First-principles data

r2SCAN+rVV10 run on Na2ZrGeTe4 [P2/m] finished: mean electron effective mass = 0.46 electron masses
r2SCAN run on GaMg2N4Sb [Pmn2_1, orthorhombic] finished: mean electron effective mass = 0.21 electron masses
r2SCAN+rVV10 run on Rb2HoBiSe4 [P2/m] finished: mean electron effective mass = 0.37 electron masses
r2SCAN+rVV10 run on Ba2AlPaS6 [Fm-3m] finished: mean electron effective mass = 49.00 electron masses
r2SCAN run on KTaV2O8 [Pnma] finished: mean electron effective mass = 3.30 electron masses
r2SCAN+rVV10 run on C8H5CoKO5 [C2/c, monoclinic] finished: mean electron effective mass = 15.00 electron masses
r2SCAN run on B6O16Si2Sr3 [P-1, triclinic] finished: mean electron effective mass = 0.54 electron masses
r2SCAN+U+rVV10 run on Br4Cs2I2V [I4/mmm, tetragonal] finished: mean electron effective mass = 2.10 electron masses